First-principles data

compound  system  theory  Rh-Cl distance in the transition state (breaking bond) [Å]  magnitude of the transition state's imaginary frequency (rigid slab) [cm-1]  net Bader charge on the adsorbate in the transition state [e]  zero-point correction to the forward barrier [eV]
*RhCl(CO)$_2$ → *Rh(CO)$_2$ + *Cl on Rh(111) predosed with chlorine to 3.0 atoms nm⁻²  periodic surface cell of 1.01 square nanometres  rev-vdW-DF2  4.36  56  -0.59  -0.01